Simulation summary

Compound	Symmetry	Case	Method	Remark	Result
4H-SiC	-	N_i defect, 4H polytype, neutral, 1 unpaired electron, 1e20 defects/cm³, averaged over directions	r2SCAN + T-matrix and Boltzmann transport	this method missed its lab check; leaves out scattering by the defect's spin or reorientation	suppression of the phonon thermal conductivity at room temperature 45 %; 300 K thermal resistivity rise due to defects 1.9 m K/kW
w-AlN	-	O_N defect, charge +1, no free-carrier scattering, 1e20 defects/cm³, averaged over directions	PBEsol (partly with r2SCAN force constants) + T-matrix and Boltzmann transport	the same calculation in r2SCAN missed its lab check on dopants that give free carriers; the defect's scattering is probably a little low	suppression of the phonon thermal conductivity at room temperature 13 %; 300 K thermal resistivity rise due to defects 0.48 m K/kW
diamond (C)	-	Mo_C defect, charge +1, 1 unpaired electron, no free-carrier scattering, 1e20 defects/cm³	HSE06 (partly with r2SCAN force constants) + T-matrix and Boltzmann transport	the same calculation in r2SCAN missed its lab check on dopants that give free carriers; leaves out scattering by the defect's spin or reorientation; rough, as its electronic state depends on the k-points	suppression of the phonon thermal conductivity at room temperature 87 %; 300 K thermal resistivity rise due to defects 2.6 m K/kW
zinc-blende GaAs	F-43m	Pt on Ga's site, charge -1, no free-carrier scattering, 1e20 defects/cm³	HSE06 (partly with r2SCAN force constants) + T-matrix and Boltzmann transport	the same calculation in r2SCAN missed its lab check on dopants that give free carriers; the defect's scattering is probably a little low; rough, as its electronic state depends on the k-points; the force constants are rough	suppression of the phonon thermal conductivity at room temperature 58 %; 300 K thermal resistivity rise due to defects 30 m K/kW
rhombohedral ZnInGaO4	R3m	Na_In defect, ordered model, charge -2, no free-carrier scattering, 1e20 defects/cm³, averaged over directions	r2SCAN + T-matrix and Boltzmann transport	this method missed its lab check on dopants that give free carriers; the defect's scattering is probably a little low; the change in the bonds probably reaches beyond the atoms calculated; the real, disordered material conducts heat much less well; probably a little high, from the phonon mesh	suppression of the phonon thermal conductivity at room temperature 15 %; 300 K thermal resistivity rise due to defects 7.1 m K/kW
zinc-blende InAs	F-43m	Zn on In's site, charge -1, no free-carrier scattering, 1e20 defects/cm³	r2SCAN + T-matrix and Boltzmann transport	this method missed its lab check on dopants that give free carriers; the defect's scattering is probably a little low; the change in the bonds probably reaches beyond the atoms calculated; the host's gap nearly or wholly closes in this functional	suppression of the phonon thermal conductivity at room temperature 16 %; 300 K thermal resistivity rise due to defects 7.6 m K/kW
alpha-Al2O3	-	Ga_Al defect, charge -2, Ga relaxed off the site, no free-carrier scattering, 1e20 defects/cm³, averaged over directions	HSE06 (partly with r2SCAN force constants) + T-matrix and Boltzmann transport	the same calculation in r2SCAN missed its lab check on dopants that give free carriers; the defect's scattering is probably a little low; may not be converged in the phonon mesh	suppression of the phonon thermal conductivity at room temperature 31 %; 300 K thermal resistivity rise due to defects 12 m K/kW
beta-Si3N4	-	C_Si defect, charge -2, C relaxed off the site, no free-carrier scattering, 1e20 defects/cm³, averaged over directions	HSE06 (partly with r2SCAN force constants) + T-matrix and Boltzmann transport	the same calculation in r2SCAN missed its lab check on dopants that give free carriers; the defect's scattering is probably a little low; this method makes the pure crystal's conductivity far too high; a defect's relative effect may be much too large	suppression of the phonon thermal conductivity at room temperature 45 %